- Ru substituting for Al at the coincidence interface of Al3Sc(111) with Ru(0001), one solute atom per 0.87 nm², matched at 3:13 surface cells, rotated by 16.1°, Ru strained by 2.7% and 2.7%: RPBE (remark: not checked against measurements; an idealized interface, with no sites tried inside the Ru) segregation energy from a substitutional site in bulk Al3Sc (negative if bound) (most stable site) 0.10 eV